Simulation summary

[HSE06] hexagonal MoTe2, Ce atom occupying a Mo lattice site (CeMo): nearest-neighbour Ce–Te distance, charge state 0 = 2.93 Å, off-center displacement of Ce (charge state 0) = 0.03 Å, nearest-neighbour Ce–Te distance, charge state -1 = 2.91 Å, off-center displacement of Ce (charge state -1) = 0.01 Å, nearest-neighbour Ce–Te distance, charge state -2 = 2.91 Å, off-center displacement of Ce (charge state -2) = 0.00 Å